First-principles data

At the GGA-PBEsol level, ZrTaC$_2$ (space group P4/mmm) shows a resistivity times mean free path, ρλ (in the basal plane) of 10.10 10⁻¹⁶ Ω m² and a resistivity times mean free path, ρλ (along c) of 9.268 10⁻¹⁶ Ω m².

At the r²SCAN level, purple plague (Al$_2$Au) (space group Fm-3m) ((001) in-plane biaxial strain of -1%) shows a resistivity times mean free path, ρλ (in the basal plane) of 10.26 10⁻¹⁶ Ω m², a resistivity times mean free path, ρλ (along c) of 9.661 10⁻¹⁶ Ω m², an energy relative to the unstrained cell of 1.474 meV/atom and a mean in-plane stress, positive in tension of -1.281 GPa.